{"formula": "orthorhombic GeNi", "sg": "Pnma", "case": "(100) facet, 10.6-Å-thick slab", "xc": "PBE", "remark": "doubtful: it includes the strain energy of another functional's geometry", "E_surf [J m-2]": 1.66}